Simulation summary

| crystal | space group | theory | result |
|---|---|---|---|
| TbBS₃ | Pna2₁ | r2SCAN | ⟨V_Bader⟩(Tb) 16.0 Å^3; ⟨V_Bader⟩(B) 3.9 Å^3; ⟨V_Bader⟩(S) 25.5 Å^3 |
| CsAu₂F₇ | C2/c | r2SCAN | ⟨V_Bader⟩(Cs) 35.9 Å^3; ⟨V_Bader⟩(Au) 18.4 Å^3; ⟨V_Bader⟩(F) 15.9 Å^3 |
| ordered Ba₀.₅Ca₀.₅AuAl | P3̄m1 | r2SCAN | ⟨V_Bader⟩(Ba) 29.6 Å^3; ⟨V_Bader⟩(Ca) 12.9 Å^3; ⟨V_Bader⟩(Au) 37.7 Å^3; ⟨V_Bader⟩(Al) 16.9 Å^3 |
| Mg₃Al₁₃ | Amm2 | r2SCAN | ⟨V_Bader⟩(Mg) 6.0 Å^3; ⟨V_Bader⟩(Al) 19.5 Å^3 |
| Cs₂InVI₆ | C2/m | r²SCAN+U+rVV10 | ⟨V_Bader⟩(Cs) 42.7 Å^3; ⟨V_Bader⟩(In) 26.0 Å^3; ⟨V_Bader⟩(V) 12.0 Å^3; ⟨V_Bader⟩(I) 50.1 Å^3 |
| Fr3RuH7 | Fmm2 | r2SCAN | ⟨V_Bader⟩(Fr) 40.6 Å^3; ⟨V_Bader⟩(Ru) 17.5 Å^3; ⟨V_Bader⟩(H) 9.8 Å^3 |
| La2GaAl2Si | P-6m2 | r2SCAN | ⟨V_Bader⟩(La) 24.2 Å^3; ⟨V_Bader⟩(Ga) 31.3 Å^3; ⟨V_Bader⟩(Al) 15.3 Å^3; ⟨V_Bader⟩(Si) 32.9 Å^3 |
| Pt₅Cu₂Au | Pbam | r2SCAN | ⟨V_Bader⟩(Pt) 16.2 Å^3; ⟨V_Bader⟩(Cu) 10.1 Å^3; ⟨V_Bader⟩(Au) 16.3 Å^3 |
| KUS₂ | R3̄m | r²SCAN+rVV10 | ⟨V_Bader⟩(K) 20.7 Å^3; ⟨V_Bader⟩(U) 21.5 Å^3; ⟨V_Bader⟩(S) 31.9 Å^3 |
| ordered CaIn₀.₅Ga₀.₅ | P4/mmm | r2SCAN | ⟨V_Bader⟩(Ca) 15.2 Å^3; ⟨V_Bader⟩(In) 39.5 Å^3; ⟨V_Bader⟩(Ga) 35.0 Å^3 |
| Sr2YCu2NbO8 | P4/mmm | r2SCAN | ⟨V_Bader⟩(Sr) 16.6 Å^3; ⟨V_Bader⟩(Y) 12.0 Å^3; ⟨V_Bader⟩(Cu) 9.5 Å^3; ⟨V_Bader⟩(Nb) 8.4 Å^3; ⟨V_Bader⟩(O) 12.7 Å^3 |
| Mg₃Pd₃Ga | R3̄m | r2SCAN | ⟨V_Bader⟩(Mg) 6.3 Å^3; ⟨V_Bader⟩(Pd) 27.6 Å^3; ⟨V_Bader⟩(Ga) 18.1 Å^3 |
| Na4Ga3Si3O12Cl | P-43n | r2SCAN | ⟨V_Bader⟩(Na) 9.5 Å^3; ⟨V_Bader⟩(Ga) 9.0 Å^3; ⟨V_Bader⟩(Si) 2.8 Å^3; ⟨V_Bader⟩(O) 18.9 Å^3; ⟨V_Bader⟩(Cl) 45.2 Å^3 |
| Ag₅Se₂F₂ | C2/m | r2SCAN | ⟨V_Bader⟩(Ag) 20.5 Å^3; ⟨V_Bader⟩(Se) 26.1 Å^3; ⟨V_Bader⟩(F) 14.1 Å^3 |
| PdPtBi₄ | P4/mmm | r²SCAN+rVV10 | ⟨V_Bader⟩(Pd) 21.1 Å^3; ⟨V_Bader⟩(Pt) 24.3 Å^3; ⟨V_Bader⟩(Bi) 27.5 Å^3 |
| Ca₅Mg₃Cl₁₆ | Cm | r²SCAN+rVV10 | ⟨V_Bader⟩(Ca) 13.0 Å^3; ⟨V_Bader⟩(Mg) 5.6 Å^3; ⟨V_Bader⟩(Cl) 33.5 Å^3 |